Rb2HfCl4Br2 [No. 87] | DFT-PBEsol | frequency of the lowest Γ-point optical mode (negative values denote imaginary frequencies) 31.27 cm-1 | ε_∞ (isotropic average) 3.100 | mean long-wavelength refractive index 1.761 | optical birefringence (extraordinary minus ordinary) 0.047
Sc2S2Se [No. 71] | PET-MAD-S 1.6 (machine-learned potential) | frequency of the lowest Γ-point optical mode (negative values denote imaginary frequencies) 70.34 cm-1
HfTiOS [No. 164] | MACE-MPA-0 (machine-learned potential) | frequency of the lowest Γ-point optical mode (negative values denote imaginary frequencies) 61.43 cm-1
InGaAl4P2As4 [No. 8], ε_biax = +2% in the (100) plane | DFT-PBEsol | frequency of the lowest Γ-point optical mode (negative values denote imaginary frequencies) 66.20 cm-1
Mn2CoSn [F-43m], -1% biaxial strain in the (111) plane | DFT-PBEsol (remark: doubtful) | frequency of the lowest Γ-point optical mode (negative values denote imaginary frequencies) 191.1 cm-1
AgIn2PSe2 [No. 119] | PET-MAD-S 1.6 (machine-learned potential) | frequency of the lowest Γ-point optical mode (negative values denote imaginary frequencies) 31.41 cm-1
PtAs2O2 [R-3m], at 3 GPa | DFT (LDA) | frequency of the lowest Γ-point optical mode (negative values denote imaginary frequencies) 26.27 cm-1
Cd2P2O7 [C2/m] | DFT-PBEsol | frequency of the lowest Γ-point optical mode (negative values denote imaginary frequencies) 69.40 cm-1
Ba2AlTaO6 [No. 123] | SevenNet-0 (machine-learned potential) | frequency of the lowest Γ-point optical mode (negative values denote imaginary frequencies) 91.94 cm-1
Sr3Ga2SnPb [No. 44], constrained to the Sr3Ga2SnGe lattice | PET-OMAD-S (machine-learned potential) | frequency of the lowest Γ-point optical mode (negative values denote imaginary frequencies) 30.46 cm-1
SeO2 [No. 135] | MACE-MPA-0+D3(BJ) (machine-learned potential) | frequency of the lowest Γ-point optical mode (negative values denote imaginary frequencies) 33.30 cm-1
K2NiF4-type Ca2SiO4, +2% biaxial strain in (100), no Poisson relaxation | DFT-HSE06 | frequency of the lowest Γ-point optical mode (negative values denote imaginary frequencies) 180.3 cm-1
In2S3 [No. 12], constrained to the Sn2S3 lattice | rVV10 (remark: doubtful: it relaxed to a cell whose proportions differ from the given one's by over 8%) | frequency of the lowest Γ-point optical mode (negative values denote imaginary frequencies) -107.3 cm-1
Sr3Bi2Se4Te2 [No. 166] | rVV10 | frequency of the lowest Γ-point optical mode (negative values denote imaginary frequencies) 22.53 cm-1
AgKH2 [No. 160] | DFT-r2SCAN | frequency of the lowest Γ-point optical mode (negative values denote imaginary frequencies) -505.4 cm-1 | ε_∞ (isotropic average) 5.168 | mean long-wavelength refractive index 2.273
Ra2SrCaBr8 [No. 12], [010] axis strained by +3%, remaining dimensions unchanged | DFT-r2SCAN | frequency of the lowest Γ-point optical mode (negative values denote imaginary frequencies) -53.38 cm-1 | ε_∞ (isotropic average) 3.060 | mean long-wavelength refractive index 1.749